Computed values

Formula, Symmetry, System, Method, Remark, Result
Nb3Al (triniobium aluminide), "Pm-3n, #223", "substrate-free layer, 1.5 nm thick, parallel to the (100) plane, 11 atomic layers, both faces Al/Nb-terminated", RPBE on rescaled r2SCAN geometries, this method missed its lab check on elements' work functions, work function Φ 4.05 eV
(110) surface of germanium with every outermost atom terminated by a single hydrogen atom, -, "etch step Cl2(g) → Cl (on a further Ge) + Cl (on the site's own Ge and its neighbour Ge), with the surface's Ge-Ge and Ge-Ge (the named bond) parted (the first reaction of Cl2 near the Ge-Ge chain bond of (*Ge)(*GeH)2GeCl), 1.36 nm² cell", HSE06-D3(BJ)//r2SCAN+rVV10, not checked against measurements, ΔE_ads prior to reaction (< 0 when bound) -0.26 eV; reaction energy from separated reactants to product -0.66 eV
zinc blende boron nitride, -, "Mg interstitial defect (Mg_{i}), neutral", DFT (r2SCAN), -, smallest eigenvalue of the on-site force-constant matrix of Mg 29.7 eV/Å²; on-site IFC of Mg (intermediate axis) 30.7 eV/Å²; on-site force constant of Mg along the stiffest direction 60.8 eV/Å²
the aqueous cleavage of the Si-C bond of SiF3-CH2Si(OH)3 (a cluster model of SiC or SiCO) by F⁻, -, "3 further explicit waters, etchant at 1 mol/L, associative path", PBE0-D3(BJ)/SMD//B3LYP-D4, this method missed its lab check, "product-complex free energy at 25 °C, referenced to the free reactants -101.2 kJ/mol"
initially clean buckled-dimer Si(100)-p(2×2) with 10.2 Cl atoms added per nm², -, "one impact of a neutral 15 eV Ar atom, incident along the normal, aimed at a point 0.1 Å from the middle of the widest gap between the top atoms, on a line that passes 0.29 Å from Cl 1.1 Å below the top and 0.60 Å from Si 3.0 Å below the top, slab at 0 K", r2SCAN+rVV10 on r2SCAN geometries, "not checked against measurements; one trajectory, not a mean", E_final − E_initial (relaxed slab + outgoing species at rest vs. untouched slab + free projectile) 2.60 eV
a-GaZnO (Ga:Zn = 1:2), -, "O atom (bonded to 2 Ga and 2 Zn; 3.32 Å from the defect) at interstitial H (charge -1; as a hydroxyl; nearest metals Ga at 2.3 Å, Zn at 2.4 Å, Ga at 2.6 Å, Ga at 2.7 Å and Zn at 2.8 Å)", DFT (r2SCAN), "such values missed their lab check; a learned potential made the glass; it may ionize in a larger cell; metals trap two of the electrons, and in HSE06 such forms are almost never as stable as charge +1", ¹⁷O NMR quadrupolar coupling parameter C_Q -2.27 MHz; quadrupolar asymmetry parameter ηQ 0.82
"NH2/NH-terminated a-Si3N4 (4.3 NH2 nm⁻², 4.3 NH nm⁻²)", -, "C atom (in a molecule with no bond to the surface; bonded to H, O and 2 C) of intact adsorbed iPrOH, coverage 0.86 per nm²", r2SCAN+rVV10, "one small patch, and a learned potential made the glass; the surface is metastable, as it has a lower form", bonded C–H distance 1.10 Å; bonded C–O distance 1.43 Å; d_C-C 1.52 Å; z coordinate relative to the highest non-hydrogen atom of the slab without adsorbate 1.1 Å
amorphous Ga-Zn oxide (Ga:Zn = 1:1), -, "O atom (bonded to 4 Zn; 3.72 Å from the defect) at interstitial H (charge +1; as a hydroxyl; nearest metals Zn at 2.4 Å, Zn at 2.5 Å, Zn at 2.5 Å, Ga at 3.0 Å and Zn at 3.0 Å)", HSE06 on r2SCAN geometries, such values missed their lab check; a learned potential made the glass, ¹⁷O NMR quadrupolar coupling parameter C_Q 1.65 MHz